Simulation summary

## Y2Ag2NpS6 (C2/m)
DFT (r2SCAN) results
mean electron effective mass: 6.60 m_e

## Rb2Mg2BiAs (P4mm)
r2SCAN+rVV10 results
mean electron effective mass: 0.14 m_e

## Ag2AlBO4 (I-4)
DFT (r2SCAN) results
mean electron effective mass: 0.41 m_e

## Cu2MgRh4S8 (R-3m)
DFT (r2SCAN) results
mean electron effective mass: 0.61 m_e

## Sr2YAsO6 (Fm-3m)
DFT (r2SCAN) results
mean electron effective mass: 0.52 m_e

## MgSbS2Cl (C2/m)
r2SCAN+rVV10 results
mean electron effective mass: 0.48 m_e

## Rb4As2O7 (C2)
DFT (r2SCAN) results
mean electron effective mass: 0.49 m_e

## BiTaW2O10 (Amm2)
DFT (r2SCAN) results
mean electron effective mass: 0.54 m_e

## Ag3VTe4 (Pmn21)
r2SCAN+rVV10 results
mean electron effective mass: 1.80 m_e

## Ba3UHf2O9 (P-3m1)
r2SCAN+U results
mean electron effective mass: 0.89 m_e

## SrP8N14 (Cmcm)
DFT (r2SCAN) results
mean electron effective mass: 0.90 m_e

## Ba2In(OH)7 (C2/c)
DFT (r2SCAN) results
mean electron effective mass: 0.44 m_e

## PbCd3(CO3)4 (R32)
DFT (r2SCAN) results
mean electron effective mass: 3.60 m_e

## C8H14N4O6P2 (P-1)
r2SCAN+rVV10 results
mean electron effective mass: 3.30 m_e

## Rb2TiSb2Se6 (C2/m)
r2SCAN+rVV10 results
mean electron effective mass: 2.80 m_e

## Bi2FeInO6 (R3)
r2SCAN+U results
mean electron effective mass: 15.00 m_e